According to RPBE, a regular Ga-O bond near the interface of HfO2 on GaN(0001) (0.0 Å into the GaN from interface 1, the Ga face, (0001), of GaN against HfO2, total charge 0, reaction: among the atoms of Ga-O + H2, a step that breaks O-Hf, O-Hf, Hf-O, Hf-O, Hf-H, Hf-O, O-Hf and H-H and forms O-H, O-Hf, Hf-O, O-Hf, Hf-O, Hf-O, Hf-H and Hf-O) (remark: one path at one site in one model; may include a change elsewhere in the stack; not checked against measurements) has an EIS − E(site⁰) − E(H2, gas) of 1.46 eV and a FS energy referenced to the separated reactants, neutral site and gas-phase H2 of 1.44 eV. At the HSE06 level, a regular C-O bond near the SiO2/4H-SiC(1-100) interface (0.4 Å into the amorphous SiO2 from interface 1, total charge 0, reaction: C-O + H2 → C-H + H-O) (remark: one path at one site in one model; may include a change elsewhere in the stack; not checked against measurements) shows an EIS − E(site⁰) − E(H2, gas) of 0.41 eV, a transition-state energy relative to the isolated neutral site and gas-phase H2 of 2.95 eV and a FS energy referenced to the separated reactants, neutral site and gas-phase H2 of -1.21 eV. According to r2SCAN, a regular Si-N bond near the interface of nitrided SiO2 on Si0.75Ge0.25(110) strained to Si (0.2 Å into the amorphous SiO2 from interface 1, total charge 0, reaction: Si-N + H2 → Si-H + H-N) (remark: one path at one site in one model; may include a change elsewhere in the stack; not checked against measurements) has an EIS − E(site⁰) − E(H2, gas) of 1.15 eV, a transition-state energy relative to the isolated neutral site and gas-phase H2 of 2.16 eV and a FS energy referenced to the separated reactants, neutral site and gas-phase H2 of 0.31 eV. According to HSE06, oxygen vacancy (V_O) close to the interface between amorphous HfO2 and amorphous Al2O3 (0.1 Å into the amorphous Al2O3 from interface 1, total charge 0, reaction: the O vacancy + H2 → 2 H on its cations) (remark: one path at one site in one model; the vacancy has moved by the start; not checked against measurements) has an EIS − E(site⁰) − E(H2, gas) of -0.18 eV. According to HISS, an O vacancy near the interface of monoclinic ZrO2(001) on amorphous SiO2 (0.2 Å into the monoclinic ZrO2 from interface 1, total charge 0, reaction: the O vacancy + H2 → 2 H on its cations) (remark: one path at one site in one model; not checked against measurements) has an EIS − E(site⁰) − E(H2, gas) of 0.00 eV, a transition-state energy relative to the isolated neutral site and gas-phase H2 of 0.72 eV and a FS energy referenced to the separated reactants, neutral site and gas-phase H2 of -1.18 eV. At the HISS level, model 2 of the a-HfO2/a-SiO2 interface with a nearby oxygen vacancy (0.3 Å into the amorphous HfO2 from interface 1, total charge 0, reaction: the O vacancy + H2 → 2 H on its cations) (remark: one path at one site in one model; the H2 is bound to the site; may include a change elsewhere in the stack; the start is hardly a minimum; not checked against measurements) shows an EIS − E(site⁰) − E(H2, gas) of 0.93 eV. At the HISS level, V_O near the Al2SiO5/GaN(0001) interface (3.0 Å into the amorphous Al2SiO5 from interface 1, the Ga face, (0001), of GaN against Al2SiO5, total charge 0, reaction: the O vacancy + H2 → 2 H on its cations) (remark: one path at one site in one model; may include a change elsewhere in the stack; not checked against measurements) shows an EIS − E(site⁰) − E(H2, gas) of 0.39 eV, a transition-state energy relative to the isolated neutral site and gas-phase H2 of 1.22 eV and a FS energy referenced to the separated reactants, neutral site and gas-phase H2 of -0.27 eV. At the RPBE level, an O vacancy near the interface of La-doped HfO2/SiO2 on Si(001) (0.3 Å into the amorphous SiO2 from interface 3, the second interface of SiO2 with HfO2, total charge 0, reaction: the O vacancy + H2 → 2 H on its cations) (remark: one path at one site in one model; not checked against measurements) shows an EIS − E(site⁰) − E(H2, gas) of 0.35 eV, a transition-state energy relative to the isolated neutral site and gas-phase H2 of 0.53 eV and a FS energy referenced to the separated reactants, neutral site and gas-phase H2 of -0.52 eV.